First-principles data

Task: estimate the r2SCAN on r2SCAN+rVV10 geometries result for a surface O atom (bonded to 2 Hf, and to Si of the adsorbate; level with the adsorbate-free surface's top heavy atom) beside intact adsorbed SiCl4 on bare monoclinic HfO2(-111) (coverage 0.76 per nm²) (remark: at best metastable, as a reacted form is lower).
Answer: Bader charge of O (ground state) -1.47 e and Bader charge of O (with the core hole, counting its charge) -0.88 e

Task: estimate the r2SCAN on r2SCAN+rVV10 geometries result for a surface O atom (bonded to H and Si, and to Hf of the adsorbate; donating an H bond to O; 0.4 Å below the adsorbate-free surface's top heavy atom; one of 2 alike) beside intact adsorbed HfI4 on amorphous SiO2 with 4.1 OH groups/nm² (coverage 0.69 per nm²) (remark: one small patch, and a learned potential made the glass; the surface is metastable, as it has a lower form).
Answer: Bader charge of O (ground state) -1.54 e, Bader charge of O (with the core hole, counting its charge) -0.93 e and range of the initial-state O 1s shifts over the like atoms (highest less lowest) 0.14 eV

Q: What does r2SCAN on r2SCAN+rVV10 geometries give for an O atom (bonded to 2 Si of the surface; accepting an H bond from O) of reacted H2O2 (split into O (on Si) and H2O (with no bond to the surface)) on Si(100)-(2×1):H with H–Si–Si–H dimers (coverage 0.85 per nm²) (remark: other products may be lower)?
A: The Bader charge of O (ground state) is -1.63 e, the Bader charge of O (with the core hole, counting its charge) is -0.96 e and the adsorbate's gain of Bader electrons with the core hole (which overstates the charge transfer) is 0.30.

Task: estimate the DFT-r2SCAN result for the O–O complex (O_i–O_i) in β-Ga2O3 [#12] (charge -2, atom: O with 1 O at 1.43 Å and 2 Ga at 1.89 to 2.10 Å, part of the defect).
Answer: Bader charge of O (ground state) -0.70 e